Computed values

Crystal; Symmetry; System; Method; Atomic volume [Å³/atom]
Ti2ZrRuN4; P-6m2; at 6 GPa; HSE06; 10.1
InAlB2Sb4; I-42m; -; PBEsol; 24.3